Calculations on intermetallic SrMgSn (space group Pnma) with PBEsol yield a heat of formation of -0.61 eV per atom.

With HSE06, we obtain for the intermetallic Ni₂Sn₃ (101̄1) surface (space group R3̄c) (10.5 Å thick film) a calculated bandgap energy of 0.00 eV.

With HSE06, we obtain for the point defect V_Ba× in barium gold nitride Ba₂AuN₂ (space group P1̄) (30-atom simulation cell) a N(E) within ~0.4 eV of EF of 0.393 states/eV per atom.

With MACE-MPA-0 (machine-learned potential), we obtain for the nickel palladium germanide Ni₂Pd₄Ge₃ (space group Amm2) a polycrystalline shear wave velocity of 1.686 km s⁻¹ and a θD from elastic constants of 233.4 K.

Calculations on PdRu6 (space group C2/m) with SG4 yield a N(E) within ~0.4 eV of EF of 1.082 states/eV per atom.

Calculations on In₄NP₂As (space group P1) with r2SCAN yield a lattice parameter along the a axis of 4.042 Å, a lattice parameter b of 7.019 Å and a unit-cell parameter c of 7.029 Å.

With HSE06, we obtain for FePd8Cu2 (space group C2/m) a magnetization M of 0.53 Bohr magnetons per atom.

With PET-OMAD-S (machine-learned potential), we obtain for a (110) slab of barium yttrium silver selenide BaYAgSe₃ (space group Cmcm) (4.0 Å thick film) a surface energy of 0.67 J/m².

Calculations on the (10-11) surface of TaCo6Si6 (space group P6/mmm) (3.6 Å film) with HSE06 yield a calculated bandgap energy of 0.00 eV.

With PBEsol, we obtain for the hafnium niobium tin silicide Hf₃Nb₃SnSi (space group R3̄) an atomic volume of 18.5 Å3/atom.

With TPSS, we obtain for AgBC4N4 (space group P-43m) a CBM effective mass of 2.63 m₀.

With BEEF-vdW, we obtain for the intermetallic MgPt₅Pd₂ (100) surface (space group I4/mmm) (7.8 Å thick film) an electron work function of 5.24 eV.

Calculations on Sc4Co2Cu (space group R-3m) with r²SCAN+rVV10 yield a heat of formation of -0.17 eV per atom.

With PBEsol, we obtain for the point defect Cu_Cd (site 4 of 4) in cadmium mercury sulfide Cd₂HgS₃ (space group Cm) (1-in-12 replacement) a calculated widest band gap in the vicinity of the Fermi level of 0.352 eV and a calculated energy gap between occupied and unoccupied states of 0.000 eV.

With PET-OMAD-S (machine-learned potential), we obtain for the intermetallic Ag₉Cu (101) surface (space group P4/mmm) (11.3 Å thick film) a surface energy of 1.26 J/m².

Calculations on B substituting for Si in Mg2SiO4 (space group P-3m1) (1 in 6) with r2SCAN yield a total spin moment ms of the cell of 1 μB and a largest local spin magnetic moment μ_spin of 0.252 μB.

Calculations on the point defect Ge_In in inverse perovskite Sc₃InN (1-in-7 replacement) with r2SCAN yield a ΔE_sub of -0.09 eV.

With PBEsol, we obtain for NdSeF (space group P4/nmm) an atomic volume of 18.7 Å3/atom.

With PET-MAD-S 1.6 (machine-learned potential), we obtain for a neutral Sn vacancy (site 1 of 3) in SnSi3 (space group P3m1) (36-atom cell, Si-rich) a formation energy of 3.37 eV.

With PBEsol, we obtain for Zr8In4AlGa3 (space group I4/mmm) a heat of formation of -0.48 eV per atom.

Calculations on InAlGaBP4 (space group Pm) with SevenNet-l3i5 (machine-learned potential) yield a bulk modulus B0 of 63 GPa.

Calculations on the point defect Se_Te× in ordered YTe₀.₅Se₀.₅ (space group P4mm) (supercell size: 32 atoms, reference: pure elements) with r2SCAN yield a formation energy of -1.00 eV.

With r2SCAN, we obtain for a (0001) slab of magnesium chromium oxide MgCrO₃ (space group R3̄) (9.1 Å thick film) a mean distance to the closest neighbouring atom of 1.893 Å, a slab thickness between the outermost nuclei of 6.769 Å and a separation of the closest pair of atoms of 1.752 Å.

With HSE06, we obtain for the Eu₂PBr (101̄0) surface (space group R3̄m) (4.9 Å thick film) a magnetization M of 3.50 Bohr magnetons per atom.